Computed values

adsorbate-free cubic-phase TaN(100) with structural distortion, surface Ta atom (bonded to 5 N, and to O of the adsorbate; 0.6 Å below the adsorbate-free surface's top heavy atom; one of 2 alike) beside reacted EtCOOH (split into C3H5O2 (on Ta) and H (on Ta)), θ = 0.65 nm⁻²
functional: r²SCAN+rVV10
remark: the thin slab distorts; the surface is metastable, as it has a lower form; other products may be lower
shortest Ta-N bond distance: 2.20 angstrom
largest bond length d(Ta–N): 2.35 angstrom
distance from surface Ta to the bonded O atom of the adsorbate: 2.11 angstrom

clean W(110) surface, Ta atom (in C8H24N4Ta; bonded to 4 N, and to 2 W of the surface) of reacted Ta(NMe2)5 (split into C8H24N4Ta (on W) and C2H6N (on W)), θ = 0.88 nm⁻²
functional: r²SCAN+rVV10
remark: other products may be lower
shortest Ta-N bond distance: 2.05 angstrom
largest bond length d(Ta–N): 2.41 angstrom
minimum Ta–W bond distance to the substrate: 2.69 angstrom
d_max(Ta–W) to the surface: 2.87 angstrom
Δz above the uppermost heavy atom of the adsorbate-free surface: 2.3 angstrom